| crystal | symmetry | theory | result |
|---|---|---|---|
| Sc₄CN₃ | Pm3̄m | GGA-PBEsol | density ρ 4.225 g/cm^3; average nearest-neighbor distance 2.257 Å; lattice parameter a 4.513 Å; average distance from the Sc site to its 6 nearest neighbors 2.257 Å |
| Bi₅SbS₆ | P3m1 | PBE+D3(BJ) | density ρ 7.141 g/cm^3; average nearest-neighbor distance 2.819 Å; lattice parameter a 4.068 Å; lattice constant c 22.05 Å; mean radius of the first coordination shell around the sulfur site 2.952 Å |
| GdFe2Si2 | I4/mmm | GGA-PBEsol | density ρ 7.369 g/cm^3; average nearest-neighbor distance 2.410 Å; lattice parameter a 3.933 Å; lattice constant c 9.473 Å; average distance from the Fe site to its 4 nearest neighbors 2.248 Å |
| Sb₄GaAlAs₆ | P3m1 | GGA-PBEsol | density ρ 4.872 g/cm^3; average nearest-neighbor distance 2.592 Å; lattice parameter a 3.930 Å; lattice constant c 26.33 Å; average distance from the Sb site to its 4 nearest neighbors 2.883 Å |